{"formula": "V8Ga2C3N3", "sg": "P-3m1", "case": "Fe substituting for Ga, 16.7% Fe", "xc": "PBEsol+DMFT", "largest lasting moment of a d shell in the paramagnet [μB]": 2.202, "largest instantaneous moment of a d shell [μB]": 2.561}
{"formula": "Sn5Ge7", "sg": "No. 143", "case": "Al on the Sn site (next to 1 Ge and 3 Sn), 1/15 substitution", "xc": "MACE-MPA-0 (machine-learned potential)", "substitution energy [eV]": 0.22}
{"formula": "TeO2", "sg": "No. 46", "xc": "MACE-MPA-0 (machine-learned potential)", "formation energy [eV/atom]": -1.19, "measured": "TeO2 (P41212): formation enthalpy = -78 kcal/mol (298 K)"}
{"formula": "CaRh2GaSi", "sg": "I4mm", "xc": "SevenNet-l3i5 (machine-learned potential)", "bulk modulus [GPa]": 108}
{"formula": "NiTi", "sg": "P21/m", "case": "(001) surface, 9.3 Å film", "xc": "PET-OMat-S (machine-learned potential)", "surface energy [J/m2]": 1.62}
{"formula": "ZnCN2", "sg": "R-3m", "case": "(10-10) surface, 9.3 Å film", "xc": "hybrid DFT (HSE06)", "electron affinity [eV]": 3.54}
{"formula": "RbSbF3Br", "sg": "No. 2", "case": "(010)-oriented surface, 20.4 Å thin film", "xc": "DFT (r2SCAN)", "ionization potential [eV]": 6.14}
{"formula": "In3AlSb4", "sg": "P3m1", "case": "(11-20) surface, 9.1 Å film", "xc": "hybrid DFT (HSE06)", "ionization potential [eV]": 5.20}